DFT results

| compound | system | functional | remark | result |
|---|---|---|---|---|
| 1T-SnS₂ monolayer, free-standing, with adjacent upper-face and lower-face S vacancies at minimum separation and one Y atom | at its landing site | r2SCAN+rVV10 | - | net atomic charge of Y from Bader analysis 1.76 e; Hirshfeld-partitioned spin magnetization on Y 0.03 μ_B; total spin moment M_tot 1 μ_B; minimum Y–S separation 2.53 Å; minimum Y–Sn separation 2.99 Å |
| cubic yttrium(III) oxide | pair made of an O vacancy and the H interstitial, net charge -1 e | DFT-r2SCAN | leaves out electrons in basins with no nucleus | Bader effective charge of an individual Y atom at a distance of 3.2 Å from the defect center 2.19 e; Bader effective charge of an individual O atom at a distance of 3.3 Å from the defect center -1.48 e; Bader effective charge of an individual O atom at a distance of 4.0 Å from the defect center -1.45 e; average Bader charge of 2 Y atoms 4.1 Å from the defect center 2.20 e; Bader effective charge of an individual O atom at a distance of 4.2 Å from the defect center -1.45 e; Bader effective charge of an individual Y atom at a distance of 4.2 Å from the defect center 1.95 e |